First-principles data

Crystal, Symmetry, Case, Theory, Remark, Result
Al2O3, P63/mmc, "(10-10) surface, 10.5 Å film", EV93, -, ionization energy 5.59 eV
Ti5Fe4Ga, P4/mmm, -, r²SCAN+rVV10, doubtful: it includes the strain energy of another functional's geometry, formation energy -0.27 eV per atom